DFT results

At the r2SCAN+D4 level, PBr₄Cl (P4̄3m) shows a density of 3.14 g/cm³ and an energy above competing phases of 17 meV/atom.
Measurements on CrO(OH) (bracewellite, Pnma) find a density of 4.47 g/cm³ (single crystal). At the DFT-r2SCAN level, CrO(OH) (R3m) shows a density of 4.08 g/cm³, an energy above competing phases of 8 meV/atom and a cohesive energy of 4.80 eV/atom.
According to r2SCAN+D3, LiSrBi (Pnma) has a density of 5.94 g/cm³ and an energy above competing phases of -93 meV/atom.
According to r2SCAN+U, CsV₂F₆ (Imma) has a density of 4.00 g/cm³, an energy above competing phases of -37 meV/atom and a states at Fermi level of 0.18 per eV per atom.
At the DFT-r2SCAN level, Mg₂Zr₇Pt (P4mm) shows a density of 6.68 g/cm³, a cohesive energy of 5.08 eV/atom and a states at Fermi level of 1.012 per eV per atom.
At the r2SCAN+D4 level, (As₄S₄)₂(SCl₂) (P1) shows a density of 3.05 g/cm³ and an energy above competing phases of 115 meV/atom.
According to DFT-r2SCAN, KCr3Se2S3 (C2/m) has a density of 4.04 g/cm³ and a cohesive energy of 3.89 eV/atom.
At the r2SCAN+U level, NaCo₂O₄ (P2₁/m) shows a density of 4.52 g/cm³ and an energy above competing phases of -14 meV/atom.